Simulation summary

cubic Ta2CrFe (space group Fm-3m), +2% biaxial strain in the (001) plane by PBEsol (remark: without LO-TO splitting) -> highest optical phonon frequency at Γ 293 cm-1
rhombohedral InGa5AlP7 (space group R3m) by r2SCAN -> ρ_calc 3.986 g/cm^3, nearest-neighbor distance averaged over all atoms 2.370 Å, lattice parameter a 3.902 Å, c lattice constant 67.04 Å, average nearest-neighbor distance at the 4-coordinate P site 2.392 Å
rhombohedral TaV2S6 (space group R-3) by rVV10 -> net magnetic moment μ 0.3 μB per atom
rhombohedral InB4NAs4 (space group R3m) by r2SCAN -> lowest optical phonon frequency at Γ (imaginary shown as negative) 66.60 cm-1
rhombohedral MgY2GeO6 (space group R-3) by PBEsol -> lowest optical phonon frequency at Γ (imaginary shown as negative) 82.77 cm-1
Cd3ZnSe3Te (space group Pm) by PET-OMat-S (machine-learned potential) -> average volume per atom 30 Å^3/atom
tetragonal W2Ru3Al (space group P4/mmm) by HSE06 -> second-order elastic constant C33 397.4 GPa, second-order elastic constant C44 157.9 GPa, Poisson's ratio ν_H in the Hill approximation 0.315, isotropic aggregate V_P 5.795 km s⁻¹, speed of sound (shear waves, polycrystal) 3.014 km s⁻¹, Debye temperature derived from elastic moduli 415.9 K
rhombohedral B4P2AsSb (space group R3m) by PBEsol (remark: doubtful: the gap is so narrow that the bands may be inverted) -> hole eff. mass (directional harmonic avg.) 0.296 m₀
chalcopyrite silver thiogallate (space group I-42d), +2.4% uniaxial strain along [110] by AM05 -> lowest optical phonon frequency at Γ (imaginary shown as negative) 34.70 cm-1
MgCd2ZnTe4 (space group Cm) by LDA -> ΔE_f -0.4 eV atom⁻¹
cubic Cs2SrFeO6 (space group Fm-3m) by r2SCAN+SOC (remark: not the ground state) -> maximum site-projected spin moment 2.698 μB, max. abs. orbital moment on a single atom 0.005 μB
orthorhombic B2NP (space group Pmn21), -0.75% uniaxial strain along [010] by PBEsol -> average volume per atom 9 Å^3/atom
tetragonal AuAg3 (space group I4/mmm), -2% biaxial strain in the (001) plane by HSE06 -> density of electronic states g(E) within roughly 0.2 eV on either side of the Fermi level 0.222 states/eV per atom, average v_F 15.11 10⁵ m/s, strain-induced change in total energy 4.197 meV atom⁻¹, average of the two in-plane principal stresses (tension taken as positive) -2.229 GPa
hexagonal Ta3AlB8 (space group P6/mmm) by PET-OMAD-S (machine-learned potential) -> bulk modulus 235 GPa
InBN2 (space group P-4m2) by PBEsol -> Debye temperature derived from elastic moduli 649.9 K
monoclinic Ag2ZnSiS4 (space group Pc), +3% biaxial strain in the (010) plane by HSE06 -> average volume per atom 22 Å^3/atom
cubic Mg4Cu4SnSb3 (space group P-43m) by PET-OMAD-S (machine-learned potential) -> bulk modulus 69 GPa
tetragonal Co2ZrGe2 (space group I4/mmm) by PBEsol -> density of electronic states g(E) within roughly 0.4 eV on either side of the Fermi level 0.703 states/eV per atom
tetragonal Ta3Ni (space group P4/mmm) by EAM (force field) -> average volume per atom 16 Å^3/atom
tetragonal Na2SrSbH (space group P4/mmm) by r2SCAN -> calculated minimum vertical band gap 1.578 eV
MoCuAl2 (space group P4/mmm) by MS2 -> calculated E_g 0.0 eV
tetragonal SrGaN (space group P4/nmm) by RPA@r2SCAN -> ΔE_f -0.7 eV atom⁻¹
hexagonal Ti2In (space group P63/mmc) by r2SCAN -> density of electronic states g(E) within roughly 0.2 eV on either side of the Fermi level 1.191 states/eV per atom, arithmetic mean of the Voigt and Reuss shear moduli 57.82 GPa, VRH Young's modulus 148.4 GPa, second-order elastic constant C11 201.6 GPa, second-order elastic constant C12 109.3 GPa, second-order elastic constant C13 44.25 GPa
rhombohedral ordered HgS0.4Se0.6 (space group R3m) by r2SCAN -> average volume per atom 28 Å^3/atom